Simulation summary

According to SevenNet-0 (machine-learned potential), SrLi4Ge3 (P4/mmm) (remark: doubtful: it relaxed to a cell whose proportions differ from the given one's by over 8%) has an E$_{form}$ of -0.34 eV/atom.

According to r2SCAN, Zr$_{3}$Pt$_{2}$NiGe$_{3}$ (P3m1) has an E$_{form}$ of -1.02 eV/atom.